Simulation summary

Compound; Space group; Theory; Net magnetic moment [μB/atom]
Co2Ge; Pnma; GGA-PBE; 0.40
Cu3Mn2VO6; Cm, monoclinic; PBE+U; 0.00